DFT results

In<sub>2</sub>Pd<sub>2</sub>Rh<sub>4</sub>C (space group P4/mmm, #123) by r²SCAN with the coupling to phonons => electronic heat capacity coefficient γ<sub>el</sub> (r2SCAN functional) 22.76 mJ/(mol K²)
Mg<sub>2</sub>Cs<sub>2</sub>Te<sub>3</sub> (space group C2/m, #12), gap: HSE06, wavelength: 589, thickness: 500 by r²SCAN with spin-orbit coupling, by independent particles and with the shift to HSE06's gap, at 589 nm => SOC-included sub-direct-gap refractive index at 589 nm 2.29, refractive-index anisotropy Δn at 589 nm (when below the direct energy gap, including spin-orbit effects) 0.028
HgTmO (space group P4/nmm, #129), (103) surface plane by r2SCAN => E<sub>vac</sub> − E<sub>F</sub> 3.28 eV
Re<sub>2</sub>Se<sub>3</sub>S (space group P-1, #2) by G0W0 from r²SCAN => G0W0 onset of fast impact ionisation for electrons 3.56 eV, calculated G0W0 band gap used for the impact ionization rates 1.65 eV, hole energy at the onset of rapid impact ionization from G₀W₀ 3.7 eV, G_0W_0 lifetime τ<sub>e</sub> at E − E<sub>CBM</sub> = 15 eV 0.58 fs
TiSc<sub>4</sub>N<sub>4</sub> (space group I4/m, #87) by r2SCAN => enthalpy of formation -1.88 eV atom⁻¹
SnZrY (space group P4/nmm, #129) by r2SCAN => mean atomic volume 26.3 Å³/atom
SnS<sub>2</sub> (space group Fd-3m, #227) by HSE06 with spin-orbit coupling where it matters => electron effective mass m* 0.43 m_e
Fe<sub>2</sub>BaOS<sub>2</sub> (space group Pmmn, #59) by r2SCAN => mean atomic volume 20.3 Å³/atom